First-principles data

Task: estimate the ωB97M-V//ωB97X-D3(BJ) result for gaseous GeH2MeCl (name: chloro(methyl)germane) (remark: not checked against measurements).
Answer: vertical ionization energy 10.86 eV and adiabatic ionization energy 10.20 eV

Task: estimate the CCSD(T)//ωB97X-D3(BJ) result for gaseous AlF3(C2H4) (name: (ethylene)trifluoroaluminium) (remark: not checked against measurements).
Answer: vertical ionization energy 12.74 eV, adiabatic ionization energy (the cation is in loosely held pieces) 10.71 eV, adiabatic electron affinity (the anion is rearranged) 1.34 eV and anion vertical detachment energy (the anion is rearranged) 2.68 eV